ZrO2 (polar orthorhombic Pca2₁) doped with Er on 6.25% of the cation sublattice and charge-balanced by vacancies on 1.56% of O sites, (111) film, biaxial strain ε = 0%, one quasi-random cation arrangement in a Zr30Er2O63 cell by HSE06 on r2SCAN+rVV10 geometries (remark: not checked against measurements; 4f levels left out) -> calculated band gap (counting any defect levels) 4.8 eV
t-phase ZrO2 (space group P42/nmc) with 6.25 cation% Te, fully relaxed, single Zr30Te2O64 SQS by HSE06 hybrid DFT (remark: not checked against measurements; the tetragonal cell is distorted, and is tetragonal only on average) -> calculated band gap (counting any defect levels) 4.7 eV
HfO2 (polar orthorhombic Pca2₁) doped with Al on 6.25% of the cation sublattice and charge-balanced by vacancies on 1.56% of O sites, biaxially strained (-3%) (001) film, single Hf30Al2O63 SQS, coherent polarization reversal by exchange of the polar and nonpolar spacer layers by HSE06 on r2SCAN+rVV10 geometries -> calculated band gap (at the transition state) 5.5 eV
ZrO2 (polar orthorhombic Pca2₁) doped with La on 6.25% of the cation sublattice and charge-balanced by vacancies on 1.56% of O sites, fully relaxed, single Zr30La2O63 SQS by HSE06 hybrid DFT (remark: not checked against measurements) -> calculated band gap (counting any defect levels) 5.0 eV